Calculated properties

According to r2SCAN+rVV10, a Cl atom (bonded to 3 Co of the surface; one of 3 alike) of the adsorbed product of the step MoCl3* → MoCl2* + Cl* (earlier: MoCl5 dissociates at its bond to Cl, then the fragment gives Cl to the face) on bare Co(0001) (coverage 1.19 per nm²) (remark: the product may have lower forms) has an adsorbate–substrate bond distance d(Cl–Co) of 2.34 Å and a z coordinate relative to the highest non-hydrogen atom of the slab without adsorbate of 1.9 Å.